Simulation summary

| Compound | Space group | System | Method | Result |
|---|---|---|---|---|
| ferroelectric LiTaO3 | - | +3.38% shear, axes [0001] and [11-20] | HSE06 | mean nearest-neighbour distance 1.928 Å; smallest first-neighbour distance of oxygen 1.895 Å; maximum first-shell bond length around oxygen 2.309 Å |
| Ba2CdO3 | I4/mmm | on the lattice of Sr2CdO3 | r2SCAN | mean nearest-neighbour distance 2.303 Å; avg. NN distance at the Ba site (6 neighbors) 2.571 Å |